Simulation summary

| formula | case | functional | remark | log10 of the uptake rate on TiN(100) over that on Si3N4 (350 °C) |
|---|---|---|---|---|
| bare TiN(100) versus amorphous Si3N4 with 4.3 NH2 and 4.3 NH per nm² | initial uptake of tricarbonyl(1,3-cyclohexadiene)ruthenium after the inhibitor butanal (100 Pa; a layer with a one-molecule gap in each cell wherever it stays), precursor at 10 Pa | transition-state theory on optB88-vdW//r2SCAN+rVV10 (no better than guessing on published processes) | r2SCAN+rVV10 missed its lab check on sticking probabilities; first steps on ideal surfaces, not a film's selectivity; one patch of a glass that a learned potential made; the slab has a lower form; this approach missed its lab check on selectivity; uptake on TiN(100) is rough | -6.5 |